Calculated properties

compound; space group; theory; remark; maximum zone-center phonon frequency (no LO-TO splitting) [cm^-1]
Au2InTe3; Cc; r²SCAN+rVV10; without LO-TO splitting; 171
RbZn(HSeO3)2Br; P2/c; r²SCAN; without LO-TO splitting; 3137
Cr3Ga; Pm-3n; r²SCAN; without LO-TO splitting; 270
tetragonal Ruddlesden-Popper Sr3Hf2O7; I4/mmm; r²SCAN; without LO-TO splitting; 739
ScTiN2; R-3m; r²SCAN; without LO-TO splitting; 638
ZrSeS2; P21/m; r²SCAN+rVV10; without LO-TO splitting; 531
BaGd2S4; Pnma; r²SCAN+rVV10; without LO-TO splitting; 325
Ba2AgPtO6; I4/m; r²SCAN; without LO-TO splitting; 570
ErCu3Fe4O12; Im-3; r²SCAN+U; without LO-TO splitting; 613
BaLaInO4; P21/c; r²SCAN; without LO-TO splitting; 662
BaPr2FeS5; I4/mcm; r²SCAN+U; "has imaginary modes; without LO-TO splitting"; 372
AlSiSe3; P-31m; r²SCAN+rVV10; without LO-TO splitting; 575
cubic Na3Sb; Fm-3m; r²SCAN+rVV10; without LO-TO splitting; 172
SnO; Pmn21; r²SCAN+rVV10; without LO-TO splitting; 527
Sr2Sb2O2Se3; C2/m; r²SCAN; "has imaginary modes; without LO-TO splitting"; 622
BiIn2SbTe4; P2/m; r²SCAN+rVV10; without LO-TO splitting; 117
Na3SbO4; P2/c; r²SCAN; without LO-TO splitting; 664
eta-Ta2N3; Pnma; r²SCAN; "has imaginary modes; without LO-TO splitting"; 793
MnVO(PO4); P-1; r²SCAN+U; without LO-TO splitting; 1038
Al7Te10; R32; r²SCAN+rVV10; without LO-TO splitting; 399
Hf2ZrS6; C2/m; r²SCAN+rVV10; without LO-TO splitting; 337
ScPSe2S2; P-1; r²SCAN+rVV10; without LO-TO splitting; 541
SrYCuTe2Se; Cmcm; r²SCAN+rVV10; without LO-TO splitting; 186
Ba2YCr3O7; Pmmm; r²SCAN+U; without LO-TO splitting; 628
MoOCl3; P21/c; r²SCAN+U+rVV10; without LO-TO splitting; 1049
Hg3(AsO4)Br; P213; r²SCAN; without LO-TO splitting; 803
Ba3SrS4; Cmmm; r²SCAN+rVV10; without LO-TO splitting; 245
Rb2UF8; Imm2; r²SCAN; "has imaginary modes; without LO-TO splitting"; 579
KRuO4; I41/a; PBEsol+U; without LO-TO splitting; 889
Sr2Cu2ZrSe5; C2/m; r²SCAN; without LO-TO splitting; 215
C6H6LiNO4; P21/c; r²SCAN+rVV10; without LO-TO splitting; 3445
MgTi4O8; P1; r²SCAN+U; without LO-TO splitting; 769